Computed values

At the HSEsol level, Fe3CoMn2 in C2/m (-1.6% biaxial strain in the (001) plane) shows a magnetic moment of 2.85 μB per atom.

At the DFT-PBEsol level, tetragonal CrPd5P in P4/mmm shows a magnetic moment of 0.49 μB per atom.

According to MS1, orthorhombic Ag4Co in Ibam (uniaxial [100] strain of +0.75%) has a magnetic moment of 0.39 μB per atom.

According to BEEF-vdW, trigonal PbMnWO6 in P312 (at the lattice parameters of BaMnWO6) has a magnetic moment of 0.33 μB per atom.

At the DFT-r2SCAN level, tetragonal Mn2Mo3Pt2Ni3 in P4/mmm (at the lattice parameters of Mn2Fe3Pt2Ni3) (remark: doubtful) shows a magnetic moment of 0.98 μB per atom.

According to DFT-r2SCAN, Co3NiAl4 in P3m1 has a magnetic moment of 0.64 μB per atom.

According to BEEF-vdW, tetragonal LaMnGe in P4/nmm has a magnetic moment of 0.63 μB per atom.

At the vdW-DF level, tetragonal LaNi2S4 in I4_1/a shows a magnetic moment of 0.13 μB per atom.

At the vdW-DF-C09 level, monoclinic RhSeSO8 in Cm (at 4 GPa) shows a magnetic moment of 0.09 μB per atom.

At the DFT-PBEsol level, orthorhombic Fe5Co5PtNi in Imm2 (+1% (001) biaxial strain) shows a magnetic moment of 1.94 μB per atom.

At the r2SCAN+rVV10 level, orthorhombic CrNi3As2 in Ibam shows a magnetic moment of 0.44 μB per atom.

According to HSE06+D3(BJ), rhombohedral vanadium diselenide in R3m has a magnetic moment of 0.36 μB per atom.